formula, case, theory, remark, result
amorphous InGaZnO4 containing an O_i defect, "at a site where it rests at charge 0 as a peroxide ion, with O bonded to Ga at 1.86 Å, Ga at 2.25 Å, and O bonded to Zn at 1.92 Å, Fermi level at the conduction band minimum, against ½O2", HISS, "a learned potential made the glass; not checked against measurements, and a related check on crystals missed; one site in one model; includes a lasting rearrangement of the glass", formation energy (charge 0) 0.95 eV; formation energy (charge -2) -2.46 eV
bare C54-TiSi2(001), "reaction Hf(OtBu)4 → C16H35HfO4* + H* (by C-H scission; Hf(OtBu)4 = tetrakis(tert-butoxo)hafnium), 1.57 nm² cell, gas at 10 Pa", transition-state theory on optB88-vdW//r²SCAN+rVV10, r2SCAN+rVV10 missed its lab check on sticking probabilities; the slab has a lower form; with estimated vibrations, Arrhenius activation energy of the reaction from the adsorbed state (250 °C) 0.75 eV; log10 of the rate constant of the reaction from the adsorbed state in s⁻¹ (250 °C) 5.0; log10 of the reverse rate constant in s⁻¹ (250 °C) 9.6; log10 of the reaction probability per collision (250 °C) 0.0